DFT results

Compound	Case	Theory	Remark	Reaction energy from total electronic energies [eV]	Δ_rG at 200 °C, p_i = 1 bar for every gas [eV]	Δ_rG at 300 °C, p_i = 1 bar for every gas [eV]	Δ_rG at 400 °C, p_i = 1 bar for every gas [eV]
reaction MoBr4(g) + SiH4(g) → Mo(s) + SiBr4(g) + 2 H2(g)	-	optB88-vdW//rev-vdW-DF2	this method missed its lab check, putting depositions too far uphill	-1.92	-2.25	-2.31	-2.37
reaction Ir(C2H4)2(acac)(g) + AlH3(N(CH3)3)(g) → Ir(s) + AlH2(acac)(g) + N(CH3)3(g) + 2 C2H4(g) + 1/2 H2(g)	acac: acetylacetonate	optB88-vdW//rev-vdW-DF2	this method missed its lab check, putting depositions too far uphill	-1.50	-3.49	-3.86	-4.24
reaction Rh(MeCp)(chd)(g) + 33/2 H2(g) → Rh(s) + 12 CH4(g)	chd: 1,3-cyclohexadiene	optB88-vdW//rev-vdW-DF2	this method missed its lab check, putting depositions too far uphill	-13.10	-8.27	-7.77	-7.21
reaction RuF₅(g) + 5/2 CH₃CH(CH₃)OH(g) → Ru(s) + 5/2 CH₃C(CH₃)O(g) + 5 HF(g), per Ru atom deposited	-	r2SCAN+rVV10//rev-vdW-DF2	this method missed its lab check, putting depositions too far uphill	-1.91	-4.93	-5.50	-6.07